DFT results

With HSE06, we obtain for ScGe2TaO8 (I-4) a calculated energy gap of 5.21 eV.

Calculations on MgZn$_4$S$_3$Te$_2$ (Imm2, No. 44) with HSE06 yield a calculated energy gap of 1.95 eV.

Calculations on Ti$_4$C$_3$ (Cmmm, No. 65) with HSE06 yield a calculated energy gap of 0.00 eV.

Calculations on TaTi2Si3C6 (P3m1) with HSE06 yield a calculated energy gap of 0.00 eV.

With HSE06+D3, we obtain for Hf3Se2S3Te (P1) a calculated energy gap of 1.15 eV.

Calculations on Ba$_2$MgCdZn$_2$Se$_6$ (C2/m, No. 12) (+1.6% (010) biaxial strain) with HSE06 yield a calculated energy gap of 2.79 eV.

With r2SCAN, we obtain for Sr$_3$Ca$_2$Bi$_2$O$_2$ (P$\bar{4}$m2, No. 115) a calculated energy gap of 0.96 eV.

With DD-r2SCANH, we obtain for MgZnSi$_2$Sb$_3$P (P1, No. 1) a calculated energy gap of 1.28 eV.

With LDA, we obtain for CsRbHfCl$_4$Br$_2$ (I$\bar{4}$m2, No. 119) a calculated energy gap of 3.31 eV.

Calculations on Hg$_4$CdS$_3$Se$_2$ (I4mm, No. 107) with optB88-vdW yield a calculated energy gap of 0.00 eV.

With HSEsol+SOC, we obtain for YAu$_3$P (I4mm, No. 107) a calculated energy gap of 0.00 eV.

Calculations on TaV (P4/mmm, No. 123) (SL with (m, n) = (3, 3)) with HSE06 yield a calculated energy gap of 0.00 eV.

With HSE06, we obtain for InB$_4$N$_5$ (Imm2, No. 44) a calculated energy gap of 3.12 eV.

With HSE06+D3(BJ), we obtain for Sn$_3$Pt$_2$S$_8$Se$_2$ (P3m1, No. 156) (-1% axial strain in the [11$\bar{2}$0] direction) a calculated energy gap of 0.94 eV.

With LDA, we obtain for Hf$_2$SiGeO$_8$ (C222, No. 21) a calculated energy gap of 3.65 eV.

With HSE03, we obtain for WTa (Fd$\bar{3}$m, No. 227) (with the lattice vectors of WMo) a calculated energy gap of 0.00 eV.